DFT results

Neutral Cu on the Ni site (Cu_Ni) in Ba1 Cu2 Ni1 in R3m (32 atoms per supercell, pure elements as reference) was studied in r²SCAN+rVV10, where its formation energy E_f equals -0.07 eV.
Fe2P2O7 in C2/m was studied in r²SCAN+rVV10, where its magnetization M equals 0.73 μB per atom.
A neutral Ca vacancy defect (Vac_Ca) in Ca2 N1 Ni1 Pt1 in P4/mmm (30 atoms per supercell, pure elements as reference) was studied in PBEsol, where its formation energy E_f equals 4.08 eV.
Within LDA, a Zn dopant on a Cu site (Zn_Cu) in Cu2 Ge1 Hg1 S2 Te2 in Fmm2 (on 1 of 8 sublattice sites) (remark: doubtful: it includes the strain energy of another functional's geometry) is found to have a substitution energy E_sub of -0.17 eV.